Calculated properties

Task: estimate the r2SCAN meta-GGA result for Ga₄Al₃P₃Sb₄ in R3m.
Answer: formation energy -0.3 eV per atom

Task: estimate the PET-MAD-S 1.6 (machine-learned potential) result for BaAg₂GeSe₃S in Cm ((010) in-plane biaxial strain of +1.5%).
Answer: strain energy 2.357 meV/atom and average in-plane normal stress (+ tensile, − compressive) 0.950 GPa